Calculated properties

- Ti4Nb2N7 [P-3m1]: r2SCAN meta-GGA net magnetization 0.00 μB/atom